Calculated properties

tetragonal HfZrSi2O8 (I-4m2, No. 119) (uniaxial [100] strain of +1.2%) was studied in HSE06@PBE, where its calculated minimum vertical band gap equals 7.156 eV.
Within DFT (PBEsol), Ga6P2As3Sb (Cm) is found to have a calculated minimum vertical band gap of 0.149 eV.